{"compound": "the Σ3 (11-1)/(-1-15)[1-10] asymmetric tilt grain boundary in fcc Cu", "method": "RPBE", "remark": "the same calculation in r2SCAN missed its lab check; a lower structure may exist", "grain boundary energy [J/m²]": 0.582}
{"compound": "Σ35 (513)[11-2] symmetric tilt grain boundary in bcc Ta", "method": "PBEsol", "remark": "the same calculation in r2SCAN missed its lab check; may depend on the cell's size", "grain boundary energy [J/m²]": 1.589}
{"compound": "Σ9 [1-10] (771)/(-5-57) ATGB in fcc Ag", "method": "RPBE", "remark": "the same calculation in r2SCAN missed its lab check; a lower structure may exist", "grain boundary energy [J/m²]": 0.366}
{"compound": "Σ31 (651)[-111] symmetric tilt grain boundary in bcc W", "method": "PBEsol", "remark": "the same calculation in r2SCAN missed its lab check", "grain boundary energy [J/m²]": 2.272}